Calculated properties

formula; space group; functional; result
In2TeS; Cm; PET-MAD-S 1.6 (machine-learned potential); "shear modulus (Hill average) 16.36 GPa; Young's modulus (Hill average) 40.18 GPa; highest zone-centre vibration of the computed cell 300.3 cm⁻¹; energy relative to the Pmn21 order -3.165 meV/atom; Poisson's ratio (Hill average) 0.228; longitudinal speed of sound in a polycrystal 2.890 km/s"
ZrNi6Ge3Si3; P-6m2; PET-OMat-S (machine-learned potential); "shear modulus (Hill average) 69.00 GPa; Young's modulus (Hill average) 180.4 GPa; elastic constant C11 223.2 GPa; elastic constant C12 112.5 GPa; elastic constant C13 99.01 GPa; elastic constant C33 359.1 GPa"